DFT results

crystal, symmetry, case, functional, remark, result
hexagonal ordered Si0.5Sn0.5, P-6m2, biaxially strained by -1% in the (0001) plane, r2SCAN, -, "lowest zone-center optical phonon frequency (negative if imaginary) 50.68 cm-1; mean phonon thermal conductivity κ_ph at a temperature of 300 K 62.75 W/mK; κ_L perpendicular to c at room temperature 68.83 W/mK; κ_L,c(300 K) 50.59 W/mK; mean κ_lat of the monoisotopic crystal at room temperature 73.43 W/mK"
rhombohedral Ag1 Cu3 Ni1, R3m, -, MACE-MPA-0 (machine-learned potential), -, lowest zone-center optical phonon frequency (negative if imaginary) 54.98 cm-1
trigonal C1 Nb2, P-3m1, "uniaxial [0001] strain of -3.6%, laterally clamped", PBEsol, -, lowest zone-center optical phonon frequency (negative if imaginary) 163.3 cm-1
rhombohedral Al4 As4 Bi1 In1, R3m, -, PET-MAD-S 1.6+D3(BJ) (machine-learned potential), -, "lowest zone-center optical phonon frequency (negative if imaginary) 35.59 cm-1; mean phonon thermal conductivity κ_ph at a temperature of 300 K 19.00 W/mK; κ_L perpendicular to c at room temperature 23.80 W/mK; κ_L,c(300 K) 9.375 W/mK; mean κ_lat of the monoisotopic crystal at room temperature 19.01 W/mK"
tetragonal ordered ZnS0.75Se0.25, P-4m2, -, HSE06, -, lowest zone-center optical phonon frequency (negative if imaginary) 68.57 cm-1
rhombohedral Hg3 Mg1 Se1 Te3, R3m, biaxially strained by -1.6% in the (0001) plane, SOGGA, -, lowest zone-center optical phonon frequency (negative if imaginary) 16.51 cm-1
Mo3Rh, Immm, -, HSE06, -, lowest zone-center optical phonon frequency (negative if imaginary) 79.84 cm-1
tetragonal K2 Na2 Se1 Te1, P4mm, -, LDA, -, lowest zone-center optical phonon frequency (negative if imaginary) 70.44 cm-1
Ca3InO, Pm-3m, -, MACE-MPA-0 (machine-learned potential), -, lowest zone-center optical phonon frequency (negative if imaginary) 94.05 cm-1
orthorhombic Au1 Ta2, Fmmm, at the lattice parameters of Ta2Pd, PBEsol, -, lowest zone-center optical phonon frequency (negative if imaginary) 79.78 cm-1
orthorhombic C1 Ge2 Si2 Sn1, Imm2, -, r2SCAN, -, lowest zone-center optical phonon frequency (negative if imaginary) 49.77 cm-1
orthorhombic Mg4 Ni1 Sc4 Zn1, Cmmm, -, HSE06, -, lowest zone-center optical phonon frequency (negative if imaginary) -72.17 cm-1
Zn2Cd4SeTe5, P3m1, +3% biaxial strain in the (0001) plane, PBEsol, -, lowest zone-center optical phonon frequency (negative if imaginary) 20.90 cm-1
chalcopyrite CdSnAs2, I-42d, -, PBEsol, -, lowest zone-center optical phonon frequency (negative if imaginary) 40.04 cm-1
Rb2ZnI3Cl, Immm, -, r2SCAN, -, lowest zone-center optical phonon frequency (negative if imaginary) -60.21 cm-1; average electronic part of the relative permittivity 3.531; long-wavelength index of refraction (isotropic average) 1.879
rhombohedral As1 Ga4 In1 Sb4, R3m, -, PET-OMat-S (machine-learned potential), "metallic, and in good metals electrons carry most of the heat; the lattice part leaves out scattering by electrons, so may be too high", lowest zone-center optical phonon frequency (negative if imaginary) 28.71 cm-1; mean phonon thermal conductivity κ_ph at a temperature of 300 K 6.632 W/mK; κ_L perpendicular to c at room temperature 7.655 W/mK; mean κ_lat of the monoisotopic crystal at room temperature 6.696 W/mK